Calculated properties

Q: What does PBEsol ΔSCF on HSE06 geometries give for an O atom (bonded to 1 H at 1.00 Å, 1 Al at 1.84 Å and 1 Ga at 1.93 Å; bonded to the added H; 0.8 Å into the amorphous Al2O3 from the interface at the Ga face (0001) of GaN) at an O vacancy with added 2 H (charge +4; 1.7 Å into the amorphous Al2O3 from the interface at the Ga face (0001) of GaN) in a stack of Al2O3 on (0001) GaN (remark: atoms' shifts narrowly missed their lab check; one small model of the interface; the glass has partly ordered; includes a wider rearrangement of the stack; the passivant doesn't stay bonded at the defect)?
A: The O 1s BE shift (reference: mean peak position inside the amorphous Al2O3, defect absent) is 2.05 eV, the O 1s ΔBE (initial-state part, ref. mean BE inside a-Al2O3 without the defect) is 2.35 eV and the core-hole relaxation contribution to the O 1s chemical shift vs. the defect-free a-Al2O3 interior average is -0.30 eV.

Task: estimate the DD-PBE0 on HSE06 geometries result for Ca replacing Y in bixbyite Y2O3 (charge 0, spin 1/2, on the Y site with 6 O at a mean 2.28 Å, about C1 symmetry, nucleus: Y with 6 O at 2.22 to 2.31 Å, 2.3 Å from the atom with the most spin) (remark: a lower, rearranged state exists; the isotropic part lacks core polarization).
Answer: ⁸⁹Y isotropic hyperfine coupling constant 7.54 MHz and axial component b of the ⁸⁹Y hyperfine tensor (where A∥ = a + 2b) -0.28 MHz

Task: estimate the PBEsol on HSE06 geometries result for the complex formed by N replacing O and N replacing O in zircon-type HfSiO4 (charge -1, spin 1/2, about C1 symmetry, nucleus: O with 1 Si at 1.62 Å and 2 Hf at 2.18 to 2.23 Å, 2.85 Å from the atom with the most spin) (remark: this charge is never the stable one).
Answer: isotropic ¹⁷O hyperfine constant A_iso -7.02 MHz, ¹⁷O anisotropic HFCC A_aniso (A∥ = A_iso + 2A_aniso) -2.68 MHz and Voronoi spin population of the atom 0.015 electrons

Q: What does DD-r²SCAN give for the complex formed by a N-site vacancy and Y replacing Al in w-AlN (in its lowest form at each charge) (remark: not checked against measurements)?
A: The relaxation volume of the defect with charge +1, electron chemical potential at the VBM is 9.2 Å^3, the relaxation volume in charge state +1 with the Fermi level at the conduction band minimum is 16.3 Å^3, the strain derivative of the defect formation energy, dE_f/dε, for biaxial tension in the (001) plane, q = +1, EF at the VBM is -146 meV/%, the strain derivative of the defect formation energy for uniaxial stress along [100] (tensile strain positive), charge state +1, EF at the VBM, minimum over defect orientations is -68 meV/% and the max. dE_f/dε over orientations (uniaxial stress ∥ [100], tensile ε > 0, q = +1, EF = E_VBM) is -20 meV/%.

Q: What does r²SCAN+rVV10 give for a surface O atom (bonded to Hf, and to Zr of the adsorbate; 0.3 Å above the adsorbate-free surface's top heavy atom) beside the adsorbed product of the step O-H* + O-Zr(NMe2)3* → (O)2Zr(NMe2)2* + HNMe2 (earlier: Zr(NMe2)4 binds at O-H and loses NMe2 as HNMe2) on (-111)-oriented monoclinic HfO2 after surface hydroxylation (2.3 × 10¹⁴ terminal and 2.3 × 10¹⁴ bridging OH groups/cm²) (coverage 0.76 per nm²) (remark: the product may have lower forms)?
A: The d(O–Hf) is 2.03 Å and the O(surface)-Zr(adsorbate) bond distance is 1.92 Å.

Task: estimate the r²SCAN+rVV10 result for the band of the bend of CH bonded to two C (mixed with the C-C stretch of CH bonded to two C; the highest in wavenumber of 8 such; one mode per cell) at the reacting site after the step O-H* + SiPh(OMe)3 → O-SiPh(OMe)2* + MeOH on α-cristobalite SiO2(101) slab bearing 4.9 single silanols (≡Si-OH) per square nanometer of surface (1.6 nm² cell) (remark: the product may have lower forms).
Answer: relative contribution of the named vibration to the band 63 %

Task: estimate the binary-encounter-Bethe (BEB) theory on G0W0 levels//ωB97X-D3(BJ) result for gaseous Mg(vinyl)Cl (name: chloro(vinyl)magnesium) (remark: not checked against measurements).
Answer: total electron impact ionisation cross-section at 100 eV 11.0 Å², total electron impact ionisation cross-section at 200 eV 8.34 Å², total electron impact ionisation cross-section at 500 eV 4.72 Å² and total electron impact ionisation cross-section at 1000 eV 2.81 Å²

Q: What does r²SCAN+rVV10 give for Sr and Ge co-doped wurtzite GaN (4.17% and 4.17% of cation sites, respectively) (stress-free, one quasi-random Ga44Sr2Ge2N48 cell)?
A: The mean Z*⊥(N), perpendicular to c is -2.66 e and the mean Z*33 of N (3 ∥ c) is -2.78 e.

Task: estimate the r²SCAN ΔSCF on HSE06 geometries result for an O atom (bonded to 1 Ga at 1.83 Å, 1 Al at 1.86 Å and 1 Zn at 1.98 Å; 3.0 Å from the defect's centre; 0.8 Å into the amorphous InGaZnO4 from the interface) at a Ga vacancy with added 2 H (charge -1; 2.3 Å into the amorphous InGaZnO4 from the interface) in a stack of amorphous Al2O3 on amorphous InGaZnO4 (remark: atoms' shifts narrowly missed their lab check; one small model of the interface; includes a wider rearrangement of the stack; an unsure alignment; the passivant doesn't stay bonded at the defect).
Answer: change in the same atom's O 1s binding energy on introducing the defect 0.14 eV

Task: estimate the BEEF-vdW on rev-vdW-DF2 geometries result for an ordered monolayer of the alcohol C12H26O (R-OH → RO* + ½ H2, R = dodecyl) on bare Al(111) (remark: this kind of calculation missed its lab check).
Answer: most stable coverage by energy per molecule (among 3.63, 4.15 and 4.84) 4.15 molecules/nm²

Task: estimate the r²SCAN+rVV10 result for the etch step (*N)2(*NH)Hf(NH2) + HF(g) → (*N)2(*NH)HfF + NH3(g) (HF replacing NH2; Hf in place of the reacting Si atom; the site also has a dative bond to *NH) on β-Si3N4(0001) with 6.0 NH2 and 6.0 NH per nm² (1.50 nm² cell).
Answer: zero-point correction ΔE_ZPE to the energy of reaction from isolated reactants to isolated products 0.07 eV

Task: estimate the BEEF-vdW + harmonic transition-state theory on rescaled rev-vdW-DF2 geometries and vibrations result for inward diffusion of H at the Rh(100) surface (the most weakly bound atom of an adsorbed layer of 10.4 H atoms/nm² (6 per cell), with the others left on the surface, from its most stable site up to 2.15 Å deep to that 2.15 to 4.3 Å deep, no tunneling) (remark: not checked against measurements; the saddle leads to a state with another adatom moved).
Answer: log10 of the rate coefficient in 1/s at 200 °C 8.5, log10 of the rate coefficient in 1/s at 300 °C 9.3 and log10 of the rate coefficient in 1/s at 400 °C 9.8